Calculated properties

## loss of one H atom from adsorbed COH to the Rh(100) surface, leaving CO* and H*
harmonic transition-state theory on optB88-vdW//rev-vdW-DF2 results
remark: the same calculation in rev-vdW-DF2 missed its lab check on barriers
log10(k_f/s⁻¹) at 200 °C: 3.6
log10(k_f/s⁻¹) at 300 °C: 5.2
log10(k_f/s⁻¹) at 400 °C: 6.3
log10 k_b (s⁻¹ per site, unit coverages) at 300 °C: -2.0

## gallium nitride, boron–manganese defect pair (B_{Ga}–Mn_{Ga}), charge 0, C1 symmetry, local vibrational mode: the 3rd highest of 9
r2SCAN meta-GGA results
remark: may lie within the host's longitudinal optical band
harmonic vibrational frequency shift on substituting ¹⁰B for the defect's ¹¹B: 13.0 cm^-1

## the reaction Al(CH3)2Cl* → Al(CH3)2* + Cl* on Al/Ni-terminated NiAl(110) precovered with 3.0 Me-amd per nm², 1.64 nm² cell, Me-amd: N,N'-dimethylacetamidinate
RPBE//rev-vdW-DF2 results
apparent activation energy relative to the gas-phase reactant: 3.34 eV

## an O vacancy holding one H in amorphous In-Al oxide (In:Al = 2:1), charge -1, with H bonded to In at 1.82 Å, In at 2.02 Å, and 2.63 Å from the nearest O
r2SCAN meta-GGA results
remark: a learned potential made the glass; this method's wavenumbers just missed their lab check
highest H vibrational frequency in the harmonic approximation: 1490 cm^-1
Bader charge of H: -0.45 e

## charge-compensated Ba-doped tetragonal Hf0.5Zr0.5O2 (P42/nmc) with Ba on 6.25% of cation sites and vacancies on 3.12% of O sites, clamped to the polar phase's (001) plane at -2% biaxial strain, in its own lowest orientation, one quasi-random Hf15Zr15Ba2O62 cell
DFT-LDA results
remark: the same calculation in r2SCAN+rVV10 missed its lab check; the tetragonal cell is distorted, and is tetragonal only on average
energy difference from the polar Pca2_1 film, E − E_film(Pca2_1): -9.8 meV per formula unit

## hexagonal AuSn(0001) surface (P6_3/mmc, no. 194), NiAs-type structure, 16.8 Å slab, relaxed in the 1×1 cell, cut between atomic planes 1.40 Å apart, with Sn outermost on one side and Au on the other
r2SCAN meta-GGA results
remark: the clean faces are a reconstruction, which may need heat to form
work function Φ (on the side cut with Sn outermost): 4.3 eV
work function Φ (on the side cut with Au outermost): 4.0 eV

## otherwise H-covered Si(110), band of the antisymmetric Ge-H stretch of GeH3 bonded to Ge (2 modes per cell) at the reacting site after the step Ge2H6(g) → Ge2H5* + H* (at two bonded surface atoms (bare Si and bare Si)), 1.3 nm² cell
DFT (PBEsol) results
remark: not checked against measurements; the product may have lower forms
IR band intensity per simulation cell (electric field along the surface normal): 35 km/mol

## amorphous In-Ga-Zn-O (In:Ga:Zn = 1:3:2), O atom (bonded to 1 In, 1 Ga and 2 Zn; 3.88 Å from the defect) at interstitial H (charge -1; as a hydroxyl; nearest metals Zn at 2.3 Å, Zn at 2.4 Å, Ga at 2.6 Å, In at 2.6 Å and In at 3.0 Å)
LAK on r2SCAN geometries results
remark: such values missed their lab check; a learned potential made the glass; metals trap two of the electrons, and in HSE06 such forms are almost never as stable as charge +1
¹⁷O NMR quadrupolar coupling parameter C_Q: 2.12 MHz

## Er-doped rutile TiO2 with 1 Er replacing Ti and 1 interstitial H per 16 formula units, lowest arrangement found, stress-free, space group P1, the ideal rutile cell's axes a ≤ b
DFT-LDA results
remark: the same calculation in r2SCAN+rVV10 missed its lab check; the rutile cell can't hold a distortion that may lower it; the cell is polar, so this may be a frozen ferroelectric's response; undoped rutile TiO2 comes out much too soft
a-axis soft-mode frequency: 153 cm^-1
polar soft-mode frequency ω_SM along b: 61 cm^-1
frequency of the soft mode polarized along c: 66 cm^-1
proportion of the ionic dielectric response along a arising from the soft phonon: 0.35
soft-mode share of the b-axis lattice permittivity: 0.18
relative contribution of the soft mode to the lattice dielectric constant along c: 0.16

## hydrogen transfer to the surface (Si2H6* → SiH3SiH2* + H*) on Si-terminated TaSi2(10-12) with an initial Si adatom density of 11.8 nm⁻², 1.53 nm² cell
optB88-vdW//rev-vdW-DF2 results
remark: the same calculation in rev-vdW-DF2 missed its lab check on clean surfaces' barriers; it binds differently on the clean surface; the clean surface's value is doubtful
transition-state energy relative to that on the clean surface, both referenced to the gas phase: 1.19 eV

## β-silicon nitride, carbon–vacancy defect pair (C_{Si}–V_{N}), on the N site with 3 Si neighbours at a mean 1.74 Å, net spin 1 μB at charge -2 and 0 μB at charge -3, in a metastable form at charge -3
HSE06 hybrid DFT results
remark: the same atoms are lower as another defect; such energies were too low in their lab check
vertical optical transition energy for electron ionization at q = -3: 0.97 eV
vertical emission energy for radiative hole capture at charge state -3: 4.80 eV

## amorphous InGaZnO4 surface with 6.9 OH groups per nm², band of the bend of OH bonded to Ga (mixed with the bend of OH bonded to two Zn; one mode per cell) at the reacting site before the step O-H* + O-SiH3* → (O)2SiH2* + H2 (earlier: SiH3(NiPr2) binds at O-H and loses NiPr2 as HNiPr2), 1.2 nm² cell
DFT (PBEsol) results
remark: such values missed their lab check in r2SCAN+rVV10; one small patch, and a learned potential made the glass
harmonic vibrational wavenumber ν̃: 824 cm^-1

## germanium, substitutional tellurium impurity (Te_{Ge}), neutral
DFT (PBEsol) results
remark: from a small supercell, whose images affect the defect strongly; the host's gap nearly or wholly closes in this functional; the force constants are rough
Te–Ge stretching force constant for the 4 nearest Ge neighbors: 3.8 eV/Å²

## 4H-silicon carbide, rhodium at an interstitial site (Rh_{i}), 4H polytype, charge +1, spin 1, about C3v symmetry, nucleus: Si with 4 C at 1.86 to 1.95 Å and 1 Rh at 2.57 Å, 2.57 Å from the atom with the most spin, mean of 3 alike
HSE06 hybrid DFT results
remark: the ground state is unsure; the isotropic part lacks core polarization
eigenvalue of A(²⁹Si) closest to zero: -10.1 MHz
²⁹Si principal hyperfine coupling constant (intermediate in magnitude): -12.0 MHz
²⁹Si HF tensor principal value A_ii (largest in magnitude): -13.0 MHz

## amorphous In-Ga-Zn oxide (In:Ga:Zn = 1:3:6), Zn atom (bonded to 4 O; 3.85 Å from the defect) at an O vacancy (charge 0; the missing O was bonded to 1 Ga and 3 Zn; nearest metals Zn at 1.5 Å, Ga at 1.6 Å, Zn at 2.0 Å, Zn at 2.7 Å and Zn at 3.5 Å)
r2SCAN meta-GGA results
remark: such values missed their lab check; a learned potential made the glass
⁶⁷Zn quadrupolar coupling constant C_Q: 21.7 MHz
electric-field-gradient (EFG) asymmetry η: 0.79

## cubic Y2O3 (Ia-3), Mn on Y's site, on the Y site with 6 O neighbours at a mean 2.28 Å, net spin 3 μB at charge +1 and 4 μB at charge 0
HISS results
remark: such values missed their lab check
emission linewidth at 0 K for electron capture by the +1 charge state: 0.69 eV